We ran the study of a defect (r2SCAN+rVV10, against HSE06's band edges) on interstitial As in CO2 (Pa-3) and found that its mid-gap defect formation energy in the most favourable chemical-potential limit is 3.85 eV and its midgap interstitial formation energy E_form relative to the elemental phase is 3.72 eV.
When Be at an interstitial site in Zn2GaO2N (Cmc21, #36) is calculated with the study of a defect (r2SCAN, against HSE06's band edges), the mid-gap defect formation energy in the most favourable chemical-potential limit is 1.58 eV and the midgap interstitial formation energy E_form relative to the elemental phase is -1.10 eV.
We ran the study of a defect (r2SCAN+rVV10, against HSE06's band edges) on H at an interstitial site in magnesium indium tin arsenide (MgIn2SnAs4) (I-42m, #121) and found that its mid-gap defect formation energy in the most favourable chemical-potential limit is 1.38 eV.
When S at an interstitial site in cesium indium antimonide (Cs2In2Sb3) (P21/c, #14) is calculated with the study of a defect (r2SCAN+rVV10, against HSE06's band edges), the mid-gap defect formation energy in the most favourable chemical-potential limit is 0.58 eV and the midgap interstitial formation energy E_form relative to the elemental phase is -0.95 eV.
We ran the study of a defect (r2SCAN+rVV10, against HSE06's band edges) on Mg at an interstitial site in 2H-InAs and found that its mid-gap defect formation energy in the most favourable chemical-potential limit is 0.84 eV and its midgap interstitial formation energy E_form relative to the elemental phase is 0.01 eV.
We ran the study of a defect (r2SCAN, against HSE06's band edges) on Cr substituting for Ti in titanium tin oxide (Ti2Sn3O10) (Cmm2, #35) and found that its mid-gap defect formation energy in the most favourable chemical-potential limit is 0.28 eV.
When Cu at an interstitial site in Sb2AsS2 (C2/m, #12) is calculated with the study of a defect (r2SCAN+rVV10, against HSE06's band edges), the mid-gap defect formation energy in the most favourable chemical-potential limit is 0.73 eV and the midgap interstitial formation energy E_form relative to the elemental phase is 0.50 eV.
When Cl at an interstitial site in barium bismuth oxide (BaBi2O6) (P-31m, #162) is calculated with the study of a defect (r2SCAN, against HSE06's band edges), the mid-gap defect formation energy in the most favourable chemical-potential limit is 1.20 eV and the midgap interstitial formation energy E_form relative to the elemental phase is -0.16 eV.
We ran the study of a defect (r2SCAN+rVV10, against HSE06's band edges) on Si substituting for P in ZnIn4P4S (R3m, #160) and found that its mid-gap defect formation energy in the most favourable chemical-potential limit is 0.77 eV.
We ran the study of a defect (r2SCAN+rVV10, against HSE06's band edges) on Sn substituting for Te in Al2GeTe (I-42d, #122) and found that its mid-gap defect formation energy in the most favourable chemical-potential limit is 1.32 eV.
When Na substituting for Mg in ordered Mg0.25Cd0.75S (P-43m, #215) is calculated with the study of a defect (r2SCAN+rVV10, against HSE06's band edges, with one trapped carrier's self-interaction removed), the mid-gap defect formation energy in the most favourable chemical-potential limit is 0.64 eV.
When a native O interstitial in scandium rhodium oxide (Sc3RhO6) (R-3, #148) is calculated with the study of a defect (r2SCAN, against HSE06's band edges), the mid-gap defect formation energy in the most favourable chemical-potential limit is 1.92 eV, the midgap interstitial formation energy E_form relative to the elemental phase is 0.65 eV and the ΔHf of the defect at EF = E_VBM + Eg/2 on its energetically preferred site, in its most favorable growth limit is 1.92 eV.
We ran the study of a defect (r2SCAN, against HSE06's band edges, with one trapped carrier's self-interaction removed) on Zn at an interstitial site in tetragonal Pb3O4 and found that its mid-gap defect formation energy in the most favourable chemical-potential limit is 2.01 eV and its midgap interstitial formation energy E_form relative to the elemental phase is -0.59 eV.
We ran the study of a defect (r2SCAN+rVV10, against HSE06's band edges) on antisite In on the Al sublattice in ordered In0.875Al0.125As (F-43m, #216) and found that its mid-gap defect formation energy in the most favourable chemical-potential limit is -0.17 eV and its ΔHf of the defect at EF = E_VBM + Eg/2 on its energetically preferred site, in its most favorable growth limit is -0.17 eV.
When Co at an interstitial site in calcium fluoride (CaF2) (Pnma, #62) is calculated with the study of a defect (r2SCAN, against HSE06's band edges), the mid-gap defect formation energy in the most favourable chemical-potential limit is 4.46 eV and the midgap interstitial formation energy E_form relative to the elemental phase is 4.46 eV.
We ran the study of a defect (r2SCAN, against HSE06's band edges) on C at an interstitial site in indium sulfide (InS) (I4/mmm, #139) and found that its mid-gap defect formation energy in the most favourable chemical-potential limit is 3.49 eV and its midgap interstitial formation energy E_form relative to the elemental phase is 3.49 eV.